{"formula": "K4TlCl5", "sg": "I4/m", "xc": "r2SCAN shifted to the HSE06 gap + spin-orbit coupling", "refractive index at long wavelengths": 1.68, "electronic permittivity": 2.81, "refractive index at 589 nm": 1.71, "birefringence at long wavelengths": 0.026, "birefringence at 589 nm": 0.036, "Abbe number": 26}
{"formula": "TlInSiF6", "sg": "P3m1, No. 156", "xc": "r2SCAN shifted to the HSE06 gap + spin-orbit coupling", "refractive index at 589 nm (across c)": 1.79, "refractive index at 589 nm (along c)": 1.77}
{"formula": "CsRbSnSe2S", "sg": "C2/m, No. 12", "xc": "r2SCAN+rVV10", "hole mass (along b) [m_e]": 0.87, "hole mass (at 9° from the normal to the ab plane) [m_e]": 3.6, "hole mass (at 9° from a) [m_e]": 14}
{"formula": "PdCu4", "sg": "P4_2/m, No. 84", "xc": "r2SCAN meta-GGA", "interband ε2 (3 eV)": 8.8, "interband ε2 (5 eV)": 5.4}
{"formula": "CaLaAgAl", "sg": "F-43m", "xc": "r2SCAN meta-GGA", "electrons per atom (filled shells, La 5d)": 2.5, "band centre from the Fermi level (filled shells, La 5d) [eV]": -1.68, "electrons per atom (filled shells, La 4f)": 0.1, "band centre from the Fermi level (filled shells, La 4f) [eV]": -1.14, "electrons per atom (filled shells, Ag 4d)": 9.8, "band centre from the Fermi level (filled shells, Ag 4d) [eV]": -4.76}
{"formula": "K4AgPu3Se8", "sg": "R-3m, No. 166", "xc": "r2SCAN+rVV10", "formation energy [eV per atom]": -1.5}
{"formula": "HfTiCu3", "sg": "P4/nmm, No. 129", "xc": "r2SCAN meta-GGA", "formation energy [eV per atom]": -0.1}
{"formula": "RbLiNd2Mo4O16", "sg": "C2/c, No. 15", "xc": "r2SCAN shifted to the HSE06 gap", "remark": "4f levels left out", "onset of direct absorption at 1 per μm [eV]": 4.92, "calculated onset above band gap [eV]": 0.12, "onset of direct absorption at 10 per μm [eV]": 5.11, "direct absorption at 589 nm [per μm]": 0.00, "efficiency of an ideal solar cell 0.5 μm thick by direct absorption [%]": 0.0}
{"formula": "La2Mo2C3", "sg": "P2_1/c, No. 14", "xc": "r2SCAN meta-GGA", "plasma frequency [eV]": 2.00, "rms Fermi velocity [×10⁵ m/s]": 2.46, "resistivity times mean free path [×10⁻¹⁶ Ω m²]": 32.2, "lowest plasma frequency [eV]": 1.70, "highest plasma frequency [eV]": 2.44, "resistivity times mean free path along best axis [×10⁻¹⁶ Ω m²]": 23.0}
{"formula": "Ir2NiGa", "sg": "P4/mmm, No. 123", "xc": "r2SCAN meta-GGA", "quadrupole coupling size (Ga) [MHz]": 7.33, "highest NQR line (Ga) [MHz]": 3.66}
{"formula": "YCuSnTe3", "sg": "P2_1/m, No. 11", "xc": "r2SCAN+rVV10", "electron effective mass [electron masses]": 0.28}
{"formula": "Ga2TaNb2S6", "sg": "R32, No. 155", "xc": "r2SCAN+rVV10", "absorption of a small sphere in water (400 to 700 nm) [μm²/μm³]": 7.4, "absorption of a small sphere in water (700 to 1350 nm) [μm²/μm³]": 1.3}
{"formula": "Sc2SbTe", "sg": "P4/mmm, No. 123", "xc": "r2SCAN+rVV10", "bulk modulus [GPa]": 72}
{"formula": "Mg3Ag2Sn", "sg": "P4/mmm", "xc": "r2SCAN meta-GGA", "interband ε2 (0.5 eV)": 75, "interband ε2 (0.75 eV)": 78, "interband ε2 (1 eV)": 44, "interband ε2 (1.25 eV)": 39, "interband ε2 (1.5 eV)": 23, "interband ε2 (2 eV)": 12}
{"formula": "Li3Pr2(BO3)3", "sg": "P21/c", "xc": "r2SCAN meta-GGA", "shear modulus [GPa]": 43.7, "Young's modulus [GPa]": 115, "Poisson ratio": 0.32, "density [g/cm³]": 4.46, "hydrostatic bulk modulus [GPa]": 104, "universal anisotropy index": 0.38}
{"formula": "Sr2LaIrO6", "sg": "C2/m, No. 12", "xc": "r2SCAN meta-GGA", "hole mass (along b) [m_e]": 1.6, "hole mass (at 3° from c) [m_e]": 2.8, "hole mass (at 3° from the normal to the bc plane) [m_e]": 34}
{"formula": "Ca6Au2Ga", "sg": "Fmmm, No. 69", "xc": "r2SCAN meta-GGA", "interband ε2 (3 eV)": 2.9, "interband ε2 (5 eV)": 3.9}
{"formula": "BaPdAlSi2", "sg": "I-4m2, No. 119", "xc": "r2SCAN meta-GGA", "field gradient Vzz (Ba) [×10²¹ V/m²]": 0.72, "field gradient's asymmetry (Ba)": 0.00, "quadrupole coupling size (Ba) [MHz]": 4.09, "highest NQR line (Ba) [MHz]": 2.04, "field gradient Vzz (Pd) [×10²¹ V/m²]": -2.83, "field gradient's asymmetry (Pd)": 0.00}
{"formula": "Nb4SnGeB2", "sg": "P-6m2, No. 187", "xc": "r2SCAN meta-GGA", "formation energy [eV per atom]": -0.5}
{"formula": "C4H12N2O6V2", "sg": "P2_1/c, No. 14", "xc": "r2SCAN+U+rVV10", "distance to the next valence band [eV]": 0.00}
{"formula": "Sc2MgSn3", "sg": "C2/c, No. 15", "xc": "r2SCAN meta-GGA", "volume [Å³ per atom]": 23}
{"formula": "Ca3Ga2Ge3", "sg": "Cmcm, No. 63", "xc": "r2SCAN meta-GGA", "mean Bader basin volume (Ca) [Å³]": 14.8, "mean Bader basin volume (Ga) [Å³]": 24.5, "mean Bader basin volume (Ge) [Å³]": 30.2}
{"formula": "La4Rh2Ag", "sg": "Cc", "xc": "r2SCAN meta-GGA", "formation energy [eV per atom]": -0.6}
{"formula": "C5H5BrCuN3O2", "sg": "P2_1/c, No. 14", "xc": "r2SCAN+rVV10 shifted to the HSE06 gap", "refractive index at long wavelengths": 1.99, "electronic permittivity": 3.95, "refractive index at 589 nm": 2.10, "birefringence at long wavelengths": 0.433, "birefringence at 589 nm": 0.569, "onset of direct absorption at 1 per μm [eV]": 1.85}